According to r2SCAN+rVV10, the 121Sb Mössbauer spectrum of La4Sb2Te (I-42d, no. 122) has an isomeric shift of Sb referred to InSb of 1.36 mm/s, a quadrupolar coupling constant at the Sb nucleus of -2.43 mm/s, an EFG tensor eigenvalue Vzz for Sb of 5.54 ×10²¹ V/m² and an EFG asymmetry (Sb) of 0.33.
At the r2SCAN level, the 121Sb Mössbauer spectrum of Au6GaSb2 (C2/m, no. 12) shows an isomeric shift of Sb referred to InSb of -2.54 mm/s, a quadrupolar coupling constant at the Sb nucleus of 4.60 mm/s, an EFG tensor eigenvalue Vzz for Sb of -10.5 ×10²¹ V/m² and an EFG asymmetry (Sb) of 0.14.
At the r2SCAN level, the 121Sb Mössbauer spectrum of Hf6InSb2 (P-62m, no. 189) shows an isomeric shift of Sb referred to InSb of 2.51 mm/s, a quadrupolar coupling constant at the Sb nucleus of -1.74 mm/s, an EFG tensor eigenvalue Vzz for Sb of 3.97 ×10²¹ V/m² and an EFG asymmetry (Sb) of 0.00.
According to r2SCAN+rVV10, the 121Sb Mössbauer spectrum of K3SbSeS3 (R3c, no. 161) has an isomeric shift of Sb referred to InSb of 2.52 mm/s, a quadrupolar coupling constant at the Sb nucleus of 0.28 mm/s, an EFG tensor eigenvalue Vzz for Sb of -0.63 ×10²¹ V/m² and an EFG asymmetry (Sb) of 0.00.
At the r2SCAN level, the 121Sb Mössbauer spectrum of MgAgSb (Pnma) shows an isomeric shift of Sb referred to InSb of 0.87 mm/s, a quadrupolar coupling constant at the Sb nucleus of -6.51 mm/s, an EFG tensor eigenvalue Vzz for Sb of 14.8 ×10²¹ V/m² and an EFG asymmetry (Sb) of 0.64.
According to r2SCAN, the 121Sb Mössbauer spectrum of Cr3Sb(PO4)6 (P1, no. 1) has an isomeric shift of Sb referred to InSb of 9.64 mm/s, a quadrupolar coupling constant at the Sb nucleus of -0.61 mm/s, an EFG tensor eigenvalue Vzz for Sb of 1.40 ×10²¹ V/m² and an EFG asymmetry (Sb) of 0.94.
According to r2SCAN, the 121Sb Mössbauer spectrum of Mg2Am3Sb3O14 (R-3m, no. 166) has an isomeric shift of Sb referred to InSb of 8.00 mm/s, a quadrupolar coupling constant at the Sb nucleus of 6.56 mm/s, an EFG tensor eigenvalue Vzz for Sb of -15.0 ×10²¹ V/m² and an EFG asymmetry (Sb) of 0.21.
According to r2SCAN, the 121Sb Mössbauer spectrum of FrSbBrF3 (P-1, no. 2) has an isomeric shift of Sb referred to InSb of -5.54 mm/s, a quadrupolar coupling constant at the Sb nucleus of 13.92 mm/s, an EFG tensor eigenvalue Vzz for Sb of -31.8 ×10²¹ V/m² and an EFG asymmetry (Sb) of 0.17.
According to r2SCAN+rVV10, the 121Sb Mössbauer spectrum of Y8InSb3Te4 (R-3m) has an isomeric shift of Sb referred to InSb of 1.65 mm/s, a quadrupolar coupling constant at the Sb nucleus of -0.81 mm/s, an EFG tensor eigenvalue Vzz for Sb of 1.85 ×10²¹ V/m² and an EFG asymmetry (Sb) of 0.72.
At the r2SCAN level, the 121Sb Mössbauer spectrum of Sr2Pd3Sb2 (C2/m, no. 12) shows an isomeric shift of Sb referred to InSb of 1.15 mm/s, a quadrupolar coupling constant at the Sb nucleus of 7.46 mm/s, an EFG tensor eigenvalue Vzz for Sb of -17.0 ×10²¹ V/m² and an EFG asymmetry (Sb) of 0.65.
At the r2SCAN level, the 121Sb Mössbauer spectrum of Ca2Fe3Sb(PO4)6 (R3, no. 146) shows an isomeric shift of Sb referred to InSb of 9.45 mm/s, a quadrupolar coupling constant at the Sb nucleus of 0.11 mm/s, an EFG tensor eigenvalue Vzz for Sb of -0.26 ×10²¹ V/m² and an EFG asymmetry (Sb) of 0.00.
According to r2SCAN, the 121Sb Mössbauer spectrum of Y6SbP3Se2 (C2/m) has an isomeric shift of Sb referred to InSb of 1.54 mm/s, a quadrupolar coupling constant at the Sb nucleus of -0.60 mm/s, an EFG tensor eigenvalue Vzz for Sb of 1.37 ×10²¹ V/m² and an EFG asymmetry (Sb) of 0.03.
At the r2SCAN+rVV10 level, the 121Sb Mössbauer spectrum of Sn6SbTe3Se2 (C2/m, no. 12) shows an isomeric shift of Sb referred to InSb of -0.53 mm/s, a quadrupolar coupling constant at the Sb nucleus of 1.87 mm/s, an EFG tensor eigenvalue Vzz for Sb of -4.27 ×10²¹ V/m² and an EFG asymmetry (Sb) of 0.72.
According to r2SCAN+rVV10, the 121Sb Mössbauer spectrum of Rb3Bi2SbTe6 (C2/m, no. 12) has an isomeric shift of Sb referred to InSb of -7.37 mm/s, a quadrupolar coupling constant at the Sb nucleus of -0.28 mm/s, an EFG tensor eigenvalue Vzz for Sb of 0.65 ×10²¹ V/m² and an EFG asymmetry (Sb) of 0.03.
At the r2SCAN level, the 121Sb Mössbauer spectrum of Ti6Ge2Sb (P-62m) shows an isomeric shift of Sb referred to InSb of 2.15 mm/s, a quadrupolar coupling constant at the Sb nucleus of 2.85 mm/s, an EFG tensor eigenvalue Vzz for Sb of -6.51 ×10²¹ V/m² and an EFG asymmetry (Sb) of 0.00.
According to r2SCAN, the 121Sb Mössbauer spectrum of SbP2O7 (P2_1, no. 4) has an isomeric shift of Sb referred to InSb of -3.28 mm/s, a quadrupolar coupling constant at the Sb nucleus of -1.38 mm/s, an EFG tensor eigenvalue Vzz for Sb of 3.15 ×10²¹ V/m² and an EFG asymmetry (Sb) of 0.77.